DFT results

When the N(C)–Vac(C) pair in 3C-CSi (3C polytype, charge 0, spin 1/2, about Cs symmetry, nucleus: Si with 2 C at 2.01 to 2.02 Å and 3 Si at 2.37 to 2.64 Å, 2.63 Å from the atom with the most spin) is calculated with DD-PBE0 on HSE06 geometries, the net spin on the atom (in its Voronoi cell) is 0.109 electrons.